First-principles data

## monoclinic Sc6GeSe5 in #12
r2SCAN results
phonon-limited resistivity at 300 K along the best direction in r2SCAN: 27.55 μΩ cm

## tetragonal AcPdGe3 in #107
r2SCAN results
phonon-limited resistivity at 300 K along the best direction in r2SCAN: 12.07 μΩ cm
ratio of the highest to the lowest resistivity by direction in r2SCAN: 3.36
phonon-limited resistivity at 77 K by Ziman's formula in r2SCAN: 2.82 μΩ cm
rise of the phonon-limited resistivity with temperature at 300 K in r2SCAN: 0.353 % per K
Drude lifetime of the electrons at 300 K in r2SCAN: 12.4 fs
plasma energy in r2SCAN: 5.00 eV

## AgZn3 in P-6m2
r2SCAN results
phonon-limited resistivity at 300 K along the best direction in r2SCAN: 5.76 μΩ cm
ratio of the highest to the lowest resistivity by direction in r2SCAN: 1.17
phonon-limited resistivity at 77 K by Ziman's formula in r2SCAN: 1.22 μΩ cm
rise of the phonon-limited resistivity with temperature at 300 K in r2SCAN: 0.349 % per K
Drude lifetime of the electrons at 300 K in r2SCAN: 11.2 fs
plasma energy in r2SCAN: 8.27 eV

## Li4B3C5 in P63/mmc
r2SCAN results
phonon-limited resistivity at 300 K along the best direction in r2SCAN: 7.69 μΩ cm